MACE-MPA-0 (machine-learned potential) predicts that V_{Si}[0] (next to 3 Mo, 5 Si and 2 W) in MoSi4W (Cmmm) (36-atom cell, from the pure elements) has a formation energy of 2.06 eV.
PBE predicts that V_{Mg}[0] (site 2 of 3) in Mg5O6Zn (P2/m) (24-atom cell, from the pure elements) has a formation energy of 8.05 eV.
PET-OMat-S (machine-learned potential) gives V_{Te}[0] (site 2 of 4) in Mo3Te8W (Pmm2) (24-atom cell, from the pure elements) (remark: doubtful: it includes the strain energy of another functional's geometry) a formation energy of 2.71 eV.
r²SCAN gives Ge_{i}[0] in GeSi (P1) (48-atom cell, Ge-rich) (remark: doubtful) a formation energy of 4.36 eV.
r²SCAN predicts that C_{N}[0] (site 1 of 2) in CN3Ti4 (Cmmm) (32-atom cell, from the pure elements) has a formation energy of 1.76 eV.
PBE gives a neutral O vacancy (site 3 of 6) in SiCO4 (P2) (36-atom cell, from the pure elements) (remark: doubtful: it includes the strain energy of another functional's geometry) a formation energy of 4.55 eV.
vdW-DF predicts that V_{Se}[0] (site 6 of 6) in MoSe3TeW (P3m1) (36-atom cell, from the pure elements) (remark: doubtful: it includes the strain energy of another functional's geometry) has a formation energy of 2.57 eV.
LDA gives a neutral N vacancy in rock-salt HfN (Fm-3m) (32-atom cell, Hf-rich) (remark: doubtful: it includes the strain energy of another functional's geometry) a formation energy of -0.32 eV.
PBEsol predicts that V_{Si}[0] in GeO6Si2 (C2) (36-atom cell, from the pure elements) has a formation energy of 15.82 eV.
PBEsol predicts that O_{i}[0] in SSeZn2 (P3m1) (36-atom cell, from the pure elements) (remark: doubtful: it includes the strain energy of another functional's geometry) has a formation energy of -0.21 eV.
r²SCAN predicts that V_{Si}[0] (next to 3 Nb, 5 Si and 2 W) in NbSi4W (Cmmm) (36-atom cell, from the pure elements) (remark: doubtful: it includes the strain energy of another functional's geometry) has a formation energy of 3.01 eV.
PBE predicts that Ga_{Ag}[0] in AgGaO6Sn2 (R3) (40-atom cell, from the pure elements) has a formation energy of -1.47 eV.
PBE gives a neutral N-on-C antisite (site 2 of 2) in Hf4C3N (R-3m) (32-atom cell, from the pure elements) a formation energy of -1.78 eV.
PBEsol predicts that V_{O}[0] (site 4 of 6) in HfO8Zr3 (Amm2) (24-atom cell, from the pure elements) has a formation energy of 6.04 eV.
r²SCAN predicts that H_{i}[0] in MnS (R-3m) (28-atom cell, Mn-rich) has a formation energy of 2.02 eV.
LDA gives V_{P}[0] in Cl9Cs3P2 (P-3m1) (28-atom cell, from the pure elements) (remark: doubtful: it includes the strain energy of another functional's geometry) a formation energy of 3.33 eV.
LDA predicts that V_{Zn}[0] in Mg2O3Zn (P21/m) (24-atom cell, from the pure elements) has a formation energy of 5.56 eV.
MACE-MPA-0 (machine-learned potential) gives O_{i}[0] in Cl6Rb2Sb (Fm-3m) (36-atom cell, from the pure elements) a formation energy of -0.16 eV.
MACE-MPA-0+D3(BJ) (machine-learned potential) gives V_{In}[0] in Al2As3In (P3m1) (24-atom cell, from the pure elements) a formation energy of 2.29 eV.
r²SCAN predicts that a neutral Mo-on-Ru antisite in MoRu (P-6m2) (under +1.2% of biaxial strain in the (0001) plane, 36-atom cell, Mo-rich) has a formation energy of 1.04 eV.
PET-OMat-S (machine-learned potential) predicts that Ru_{Th}[0] in Ru2Th (I41/amd) (under +1% of biaxial strain in the (001) plane, 24-atom cell, Th-rich) has a formation energy of 2.75 eV.
PBE predicts that C_{i}[0] in CoNiSi4 (P4/mmm) (24-atom cell, from the pure elements) (remark: doubtful: it includes the strain energy of another functional's geometry) has a formation energy of 4.40 eV.
PBEsol gives a neutral Ni vacancy (site 3 of 3) in PtNi3Si4 (Pm) (32-atom cell, from the pure elements) (remark: doubtful: it includes the strain energy of another functional's geometry) a formation energy of 1.94 eV.
PET-OMat-S+D3(BJ) (machine-learned potential) gives V_{N}[0] (site 1 of 8) in GeN4Si2 (Pm) (28-atom cell, from the pure elements) a formation energy of 3.94 eV.
SevenNet-0 (machine-learned potential) predicts that Ti_{Al}[0] (site 1 of 2) in Al6TaTi (P-6m2) (24-atom cell, from the pure elements) has a formation energy of -0.19 eV.
SCAN predicts that Mo_{W}[0] in MoN2W (P63/mmc) (under +0.75% of biaxial strain in the (0001) plane (on the ordered crystal's own axes), 32-atom cell, from the pure elements) (remark: doubtful: it includes the strain energy of another functional's geometry) has a formation energy of -0.75 eV.
PET-OMat-S (machine-learned potential) predicts that V_{Cu}[0] in C15b Cu4MgSn (24-atom cell, from the pure elements) has a formation energy of 0.94 eV.
PBE gives a neutral Li interstitial in CuAu-ordered InGaSb2 (P-4m2) (32-atom cell, from the pure elements) (remark: doubtful: it includes the strain energy of another functional's geometry) a formation energy of -0.29 eV.
r²SCAN gives Li_{i}[0] in AlIn3P4 (P-43m) (32-atom cell, from the pure elements) a formation energy of 0.54 eV.
PET-OMat-S (machine-learned potential) gives V_{Ti}[0] (site 2 of 2) in BaO6SrTi2 (R3m) (30-atom cell, from the pure elements) a formation energy of 13.63 eV.
MACE-MPA-0 (machine-learned potential) predicts that a neutral Mg interstitial in Mg2SSe (I-4m2) (32-atom cell, from the pure elements) has a formation energy of 1.78 eV.
MACE-MPA-0 (machine-learned potential) predicts that O_{i}[0] in HfO4Ti (P-421m) (24-atom cell, from the pure elements) has a formation energy of 1.38 eV.